Simulation summary

| compound | symmetry | theory | average volume per atom [A^3/atom] |
|---|---|---|---|
| Ag12Al5Ga | P-62m | DFT (PBEsol) | 16 |